{"formula": "NH4NiGa2(PO4)3·2H2O", "sg": "C2/c", "xc": "r2SCAN+U", "volume [Å³ per atom]": 9.8}
{"formula": "LiCeCuP2", "sg": "P3m1", "xc": "r2SCAN", "volume [Å³ per atom]": 18.1}
{"formula": "Sc₅Sn₂Ge₂", "sg": "Cmce", "xc": "r2SCAN", "volume [Å³ per atom]": 22.0}
{"formula": "Y₂Ru", "sg": "I4/mcm", "xc": "r2SCAN", "volume [Å³ per atom]": 24.4}
{"formula": "BaPtIn₄", "sg": "Pmma", "xc": "r2SCAN", "volume [Å³ per atom]": 26.4}
{"formula": "BaIrSn", "sg": "P2₁/c", "xc": "r2SCAN", "volume [Å³ per atom]": 29.7}
{"formula": "TlDyCdCl6", "sg": "P-31c", "xc": "r2SCAN+rVV10", "volume [Å³ per atom]": 30.2}
{"formula": "Rb4AcNp3O12", "sg": "C2/m", "xc": "r2SCAN+U", "volume [Å³ per atom]": 17.1}
{"formula": "Ca₄YS₅", "sg": "I4/mmm", "xc": "r2SCAN", "volume [Å³ per atom]": 22.5}
{"formula": "Y₄SiAs₂S", "sg": "P2/m", "xc": "r2SCAN", "volume [Å³ per atom]": 24.0}
{"formula": "CsPu2Cl5", "sg": "Immm", "xc": "r2SCAN+rVV10", "volume [Å³ per atom]": 28.9}
{"formula": "La₃As₂O₇Br", "sg": "P4₂/mnm", "xc": "r2SCAN", "volume [Å³ per atom]": 18.4}
{"formula": "Sc₂TiRh₃", "sg": "P4/mmm", "xc": "r2SCAN", "volume [Å³ per atom]": 16.0}
{"formula": "Ta4NbS8", "sg": "P63/mmc", "xc": "r2SCAN", "volume [Å³ per atom]": 18.7}
{"formula": "C14H30N4O10", "sg": "P-1", "xc": "r2SCAN+rVV10", "volume [Å³ per atom]": 8.5}
{"formula": "K₂LiTe₂", "sg": "C2/m", "xc": "r2SCAN+rVV10", "volume [Å³ per atom]": 34.3}
{"formula": "TlPbScCl₆", "sg": "P3̄1c", "xc": "r2SCAN+rVV10", "volume [Å³ per atom]": 30.7}
{"formula": "V₃WRu₂", "sg": "P4/mmm", "xc": "r2SCAN", "volume [Å³ per atom]": 13.7}
{"formula": "PdCu₂", "sg": "I4/mmm", "xc": "r2SCAN", "volume [Å³ per atom]": 12.6}
{"formula": "Cs₃KTh₂S₆", "sg": "C2/m", "xc": "r2SCAN+rVV10", "volume [Å³ per atom]": 32.5}
{"formula": "Sr₄Al₆PoO₁₂", "sg": "I4̄3m", "xc": "r2SCAN", "volume [Å³ per atom]": 18.2}
{"formula": "EuAg₂Al₃", "sg": "P6/mmm", "xc": "r2SCAN", "volume [Å³ per atom]": 19.6}
{"formula": "Pb3S2Cl2", "sg": "C2/m", "xc": "r2SCAN+rVV10", "volume [Å³ per atom]": 31.5}
{"formula": "CaY3Co", "sg": "Pm-3m", "xc": "r2SCAN", "volume [Å³ per atom]": 30.8}